DFT results

Compound & Symmetry & Case & Functional & Average volume per atom [Å³/atom] \\
\hline
Rh₂CoTe₂Se₂ & Imma & - & PET-OMAD-S (machine-learned potential) & 20.1 \\
MnPd₈ & I4/mmm & nonmagnetic calculation & DFT-PBEsol & 14.1 \\